Computed values

Compound; Space group; Functional; Remark; ΔHf [eV atom⁻¹]
CrVCN; Cm, no. 8; DFT (PBE); "not the ground state; doubtful: it includes the strain energy of another functional's geometry"; -0.53